Simulation summary

formula, space group, functional, result, measured
Li6AcSb3, "R-3m, rhombohedral", r²SCAN+rVV10, theoretical smallest direct gap 1.09 eV, -
NaInS2, "R-3m, rhombohedral", HSE, theoretical smallest direct gap 3.03 eV; theoretical fundamental gap including spin–orbit effects 2.80 eV, band gap = 2.3 eV
LaCdON, "R-3m, rhombohedral", HSE, theoretical smallest direct gap 1.85 eV, -
B3As2P, "Cc, monoclinic", HSE, theoretical smallest direct gap 2.58 eV; theoretical fundamental gap including spin–orbit effects 1.78 eV, -
CsGaTeS, "Cc, monoclinic", HSE, theoretical smallest direct gap 3.38 eV; theoretical fundamental gap including spin–orbit effects 3.03 eV, -
Mg3CdTe3S, R3m, HSE06+D3, theoretical smallest direct gap 2.61 eV; theoretical fundamental gap including spin–orbit effects 2.36 eV; ρ 4.22 g/cm³; formation energy ΔEcp relative to the most competing phases 114 meV/atom, -
ordered Mg0.6Zn0.4O, "I4/mmm, tetragonal", HSE, theoretical smallest direct gap 4.94 eV, -
Cd2(OH)2ClF, "Pmc21, orthorhombic", HSE, theoretical smallest direct gap 4.12 eV, -
CsKSn2O3, "R-3m, rhombohedral", HSE, theoretical smallest direct gap 1.63 eV; theoretical fundamental gap including spin–orbit effects 1.53 eV; ρ 4.51 g/cm³; formation energy ΔEcp relative to the most competing phases 41 meV/atom, -
2H-barium nickel trioxide, -, HSE, theoretical smallest direct gap 3.25 eV; theoretical fundamental gap including spin–orbit effects 3.24 eV, -
Y2Si2O7, P41212, HSE, theoretical smallest direct gap 7.09 eV; ρ 4.30 g/cm³; formation energy ΔEcp relative to the most competing phases 17 meV/atom, Y2Si2O7 (phase not stated): density = 4.06 g/cm³
LiAlSi2As4, Pc, r²SCAN, theoretical smallest direct gap 1.54 eV, -
AgVF6, "Ia-3, cubic", HSE, theoretical smallest direct gap 2.44 eV, -
RbHfAsS, "R3m, rhombohedral", HSE, theoretical smallest direct gap 0.98 eV; theoretical fundamental gap including spin–orbit effects 0.89 eV, -
zinc tin nitride, "Pmc21, orthorhombic", HSE, theoretical smallest direct gap 1.31 eV; theoretical fundamental gap including spin–orbit effects 1.31 eV, -
zinc blende magnesium selenide, "F-43m, cubic", HSEsol, theoretical smallest direct gap 3.55 eV; theoretical fundamental gap including spin–orbit effects 3.41 eV; ρ 3.31 g/cm³; formation energy ΔEcp relative to the most competing phases 32 meV/atom, "band gap = 4.0 eV (zincblende), band gap = 4.05 eV (zinc blende, 300 K); MgSe (rock salt, Fm-3m): density = 4.2 g/cm³"